r²SCAN run on (101) face of low-cristobalite SiO2 carrying 4.9 F atoms per nm², recoil ejection of F from the surface, kick 25° from the outward normal at a random open azimuth to the F atom, which has 1 F-Si bond to the surface and is outermost, 1.63 nm² cell at 0 K finished: length of its F-Si bond to the surface (before the kick) = 1.57 Å, Bader charge of the kicked F (before the kick) = -0.83 e, mean Bader charge of the Si bonded to it (before the kick) = 3.24 e
HSE06 run on wurtzite GaN [P63mc], Rh on Ga's site, net spin 0 μB at charge +2 and 1 μB at charge +1 finished: mass-weighted displacement ΔQ between the charge states (+2/+1) = 1.54 amu^½ Å, largest displacement of an atom between the charge states (+2/+1) = 0.14 Å
PBE0-D3(BJ)/SMD//B3LYP-D4 with no outer waters run on ligand substitution [Sc(H2O)7]³⁺ + C2H4NO2⁻ → [Sc(C2H5NO2)(OH)(H2O)4]²⁺ + 2 H2O in water, ligand, in any protonation state: glycinate (remark: the same calculation in ωB97M-V/SMD missed its lab check; the method's mean absolute error on like measurements is 8.8 log units) finished: log10 of the binding constant at 25 °C = 18.2
r2SCAN+rVV10//rev-vdW-DF2 run on loss of one F atom from adsorbed BF2 to the Mo(110) surface, leaving BF* and F* (remark: the same calculation in rev-vdW-DF2 missed its lab check) finished: activation barrier from the adsorbed reactant = 0.28 eV